Calculated properties

| Formula | Symmetry | Case | Theory | Remark | Result |
|---|---|---|---|---|---|
| (100) ScF3 at the fivefold site | - | top Sc atom (originally bonded to 5 F) carrying 3 I (the surface has 3 F fewer), 1.62 nm² supercell | r2SCAN+rVV10 | a state may be metastable | atomic charge of Sc from Bader analysis 2.08 e; total ligand charge from Bader analysis -1.87 e; displacement of the Sc atom away from the surface 0.91 angstrom; shortest bond length between the Sc atom and the surface 2.01 angstrom; number of bonds still linking the Sc atom to the surface 3 |
| adsorbate-free Sc2O3(111) (bixbyite) | - | top Sc atom (originally bonded to 5 O) carrying 1 CF3COO (the surface has 1 H on its O atoms), 1.67 nm² supercell | r2SCAN+rVV10 | a state may be metastable | atomic charge of Sc from Bader analysis 2.12 e; total ligand charge from Bader analysis -0.84 e; displacement of the Sc atom away from the surface 0.13 angstrom; shortest bond length between the Sc atom and the surface 2.02 angstrom; number of bonds still linking the Sc atom to the surface 5 |
| B-Nb2O5 | C2/c | Sc on Nb's site | r2SCAN | - | scandium Bader net charge at a total defect charge of 0 2.12 e; scandium Bader net charge at a total defect charge of -2 2.14 e |
| wurtzite ZnO | - | point defect Sc_Zn | r2SCAN | - | scandium Bader net charge at a total defect charge of +1 2.03 e |